{"formula": "LaLuScAu3", "sg": "I4/mmm, tetragonal", "xc": "vdW-DF-C09", "density of states within about 0.4 eV of the Fermi energy [states/eV per atom]": 0.796}
{"formula": "ScTi4Cu", "sg": "P4/mmm", "xc": "r2SCAN", "density of states within about 0.2 eV of the Fermi energy [states/eV per atom]": 0.774, "unscreened plasma energy averaged over polarisation directions [eV]": 2.943, "bare in-plane plasma frequency ωp,ab [eV]": 3.106, "unscreened plasma frequency along c [eV]": 2.586, "ρ0λ averaged over transport directions [10⁻¹⁶ Ω m²]": 17.43, "ρ0λ within the basal plane [10⁻¹⁶ Ω m²]": 15.31}
{"formula": "Zr3TiNb2N6", "sg": "C2/m, monoclinic", "xc": "optB86b-vdW", "atomic volume [Å3/atom]": 11.2}
{"formula": "Al5P4As", "sg": "I-4m2, tetragonal", "case": "-3.6% uniaxial strain parallel to [100]", "xc": "r2SCAN", "calculated Eg [eV]": 1.46}
{"formula": "ZrTi4MoN6", "sg": "P3m1, trigonal", "xc": "PBEsol", "calculated Eg [eV]": 0.00}
{"formula": "Ti2GeO", "sg": "R3m, rhombohedral", "xc": "HSE06", "lowest Γ-point phonon frequency excluding acoustic modes (imaginary reported as negative) [cm⁻¹]": 99.48}
{"formula": "MgCd5Te6", "sg": "R3", "xc": "PBEsol", "lowest Γ-point phonon frequency excluding acoustic modes (imaginary reported as negative) [cm⁻¹]": 27.91}
{"formula": "ZrRh3", "sg": "R-3m, rhombohedral", "xc": "HSE06", "density of states within about 0.4 eV of the Fermi energy [states/eV per atom]": 0.569, "Γ-point frequency of the computational cell's topmost phonon branch [cm⁻¹]": 235.4}
{"formula": "BiSbIn2S6", "sg": "Pm, monoclinic", "xc": "PET-OMat-S (machine-learned potential)", "formation energy from the elements [eV/atom]": -0.42}
{"formula": "PbHg4Se5", "sg": "Imm2, orthorhombic", "xc": "MACE-MPA-0 (machine-learned potential)", "formation energy from the elements [eV/atom]": -0.24}
{"formula": "In2PAs", "sg": "P3m1", "case": "-2.4% biaxial strain in the (0001) plane", "xc": "OFR2", "calculated Eg [eV]": 0.28}
{"formula": "RhAl2", "sg": "Cmcm, orthorhombic", "xc": "PBEsol", "formation energy from the elements [eV/atom]": -0.75}
{"formula": "NaGaSnO4", "sg": "I-4, tetragonal", "xc": "r2SCAN", "calculated lowest direct bandgap [eV]": 2.960}
{"formula": "K2YO6I", "sg": "Fm-3m, cubic", "xc": "rVV10", "atomic volume [Å3/atom]": 14.4}
{"formula": "lithium hydrogen selenide", "sg": "Cc, monoclinic", "case": "+1.6% uniaxial deformation along [001], cell otherwise fixed", "xc": "PBEsol", "calculated lowest direct bandgap [eV]": 2.643}
{"formula": "K2TaNbO6", "sg": "Imm2, orthorhombic", "xc": "r2SCAN", "orientationally averaged electronic relative permittivity εr,∞": 4.932, "n_avg (long-wavelength limit, mean over directions)": 2.221, "experiment": "KTa0.5Nb0.5O3 (alloy): refractive index 2.275 (film, at 488 nm)"}
{"formula": "LiSrSb", "sg": "P63/mmc, hexagonal", "xc": "LDA", "electron effective mass [m0]": 0.35}
{"formula": "Mg2Hg2SSe3", "sg": "P3m1, trigonal", "xc": "r2SCAN", "atomic volume [Å3/atom]": 27.0}
{"formula": "CuInSb", "sg": "P4/nmm, tetragonal", "case": "in the unit cell of AuInSb", "xc": "PBEsol", "remark": "doubtful", "bare in-plane plasma frequency ωp,ab [eV]": 7.338, "unscreened plasma frequency along c [eV]": 6.396}
{"formula": "In4GaP5", "sg": "I-4", "case": "-4.5% uniaxial strain along [100]", "xc": "HSE06", "remark": "without LO-TO splitting", "maximum zone-center phonon frequency (no LO-TO splitting) [cm⁻¹]": 365}
{"formula": "Hf2ZrCu", "sg": "P4/mmm, tetragonal", "xc": "PBEsol", "density of states within about 0.2 eV of the Fermi energy [states/eV per atom]": 0.814, "mean carrier speed at the Fermi energy [10⁵ m/s]": 2.750, "G_Hill [GPa]": 51.36, "Hill Young's modulus EH [GPa]": 134.8, "elastic stiffness c11 [GPa]": 196.4, "elastic stiffness c12 [GPa]": 63.42}
{"formula": "BaPtSi3", "sg": "I4mm", "xc": "r2SCAN", "atomic volume [Å3/atom]": 19.7}
{"formula": "wurtzite GaN", "sg": "P63mc", "case": "+3% biaxial strain in the (11-20) plane, other dimensions held", "xc": "r2SCAN", "lowest Γ-point phonon frequency excluding acoustic modes (imaginary reported as negative) [cm⁻¹]": 142.3, "orientationally averaged electronic relative permittivity εr,∞": 5.750, "n_avg (long-wavelength limit, mean over directions)": 2.398, "experiment": "unstrained GaN (P63mc): electronic permittivity 5.5; unstrained GaN (wurtzite, P63mc): refractive index 2.4 (at 555 nm, 300 K)"}
{"formula": "ilmenite-type MgGeO3", "sg": "R-3", "case": "+3% biaxial strain in the (10-10) plane, other dimensions held", "xc": "r2SCAN", "strain energy per atom [meV/atom]": 21.79, "average in-plane normal stress (+ tensile, − compressive) [GPa]": 11.16}